{"formula": "InScO3", "sg": "R3c, no. 161", "xc": "MACE-MPA-0 (machine-learned potential)", "volume [Å³/atom]": 12.6}
{"formula": "CoNiSi4", "sg": "R-3m, no. 166", "xc": "SevenNet-l3i5 (machine-learned potential)", "volume [Å³/atom]": 13.0}
{"formula": "Pd3Au2Ag", "sg": "Amm2", "xc": "GGA-PBEsol", "volume [Å³/atom]": 15.7}
{"formula": "Hf3ZrNbC3N2", "sg": "Imm2, no. 44", "xc": "r²SCAN", "volume [Å³/atom]": 12.0}